Formula	Symmetry	Method	Result
tarapacaite (dipotassium chromate)	-	B3LYP	highest phonon at Γ with LO-TO splitting 995 cm⁻¹
L12 ScPt3	Pm-3m	r2SCAN	magnetic moment 0.00 μB per atom